DFT results

Calculations on Hf2SnGeO8 (space group No. 10) with SevenNet-0 (machine-learned potential) yield a Voigt–Reuss–Hill shear modulus of 91.38 GPa, a modulus of elasticity (Hill average) of 236.4 GPa, an isotropic Poisson ratio (VRH) of 0.293, a longitudinal sound velocity vl (polycrystalline) of 6.311 km/s, a transverse sound velocity vt of the polycrystalline aggregate of 3.412 km/s and a Debye temperature (elastic) of 496.2 K. With r²SCAN+rVV10, we obtain for W2SeTe3 (space group No. 164) (P-3m1-type order, 20% pairs of dissimilar atoms) a hole conductivity effective mass (directional harmonic mean) of 0.637 m_e and a ΔE relative to the P3m1 ordered structure (20% unlike pairs) of 1.131 meV atom⁻¹.